Computed values

ordered SnS0.2Se0.4Te0.4 in Imm2, No. 44 ((100) plane strained biaxially by +3%) was studied in PBE, where its energy difference ΔE with respect to the unstrained lattice equals 9.896 meV/atom and its mean biaxial stress (tension positive) equals 1.596 GPa. Within PET-OMat-S (machine-learned potential), TiTaRuCo in P4mm, No. 99 is found to have a min. optical phonon freq. at Γ (imag. as negative) of 125.5 cm^-1. Within PBE+D3(BJ), ZnGeN2 in P3m1, No. 156 ((0001) plane strained biaxially by +0.75%) is found to have an energy difference ΔE with respect to the unstrained lattice of 1.336 meV/atom and a mean biaxial stress (tension positive) of 2.388 GPa. Li2AgSbBr6 in Fm-3m, No. 225 was studied in r2SCAN, where its average volume per atom equals 34 Å³/atom.